Compound	Space group	Case	Functional	Deformation potential Ξ of the conduction band [eV]
tetragonal Hf4Zr6Co9AuSn2Bi8	P-4	temperature: 900, bands: hse06, carriers: electrons, doping: 19	strained cells' levels (r²SCAN, without spin-orbit coupling)	0.4